First-principles data

- monoclinic ordered Sc0.75Al0.25N (space group P2/c): DFT-r2SCAN enthalpy of formation -1.9 eV per atom
- tetragonal ordered In0.5Ga0.5Se (space group I4/mcm): RPBE (remark: doubtful: it includes the strain energy of another functional's geometry) enthalpy of formation -0.4 eV per atom
- monoclinic ordered MnSi0.5Ge0.5 (space group P21): DFT-PBE (remark: doubtful: it includes the strain energy of another functional's geometry) enthalpy of formation -0.2 eV per atom
- tetragonal ScSi2NbO8 (space group I-4m2): DFT (LDA) enthalpy of formation -3.3 eV per atom
- Sc3BiSe2Te3S, sheet: DFT (LDA) (remark: doubtful: it includes the strain energy of another functional's geometry) enthalpy of formation -1.2 eV per atom
- monoclinic Sn3ZrS8 (space group C2/m), sheet, 1L: rev-vdW-DF2 enthalpy of formation -0.7 eV per atom
- monoclinic Hf6C5N (space group C2/m): DFT (LDA) (remark: doubtful: it includes the strain energy of another functional's geometry) enthalpy of formation -1.3 eV per atom
- orthorhombic WTiHf2Si8 (space group C222): SCAN (remark: doubtful: it includes the strain energy of another functional's geometry) enthalpy of formation -0.4 eV per atom